At the MACE-MPA-0 (machine-learned potential) level, ordered Ge0.5Si0.5O2 (I41md, tetragonal) shows an enthalpy of formation of -2.3 eV atom⁻¹.

At the DFT (r2SCAN) level, In3Ga3P2As2Sb2 (Pmm2, orthorhombic) (1:1 superlattice) shows an enthalpy of formation of -0.3 eV atom⁻¹.

At the MACE-MPA-0 (machine-learned potential) level, Yb2RbTlS2Se2 (R3m, rhombohedral) (1:1 superlattice) shows an enthalpy of formation of -1.2 eV atom⁻¹.

According to SevenNet-0 (machine-learned potential), Sc4AlGaN6 (P4/nmm, tetragonal) (2:2 superlattice) has an enthalpy of formation of -1.5 eV atom⁻¹.